Calculated properties

Compound & Space group & System & Functional & Result \\
\hline
PdPt₃Se₈ & No. 148 & under biaxial strain of +2.4% in the (0001) plane, other dimensions fixed & PET-OMat-S (machine-learned potential) & energy relative to the unstrained structure 10.66 meV per atom; average in-plane stress (tensile positive) 3.344 GPa \\
Lu6CN2 & C2/m & - & HISS & average DOS within approximately ±0.2 eV of the Fermi level 0.417 states/eV per atom \\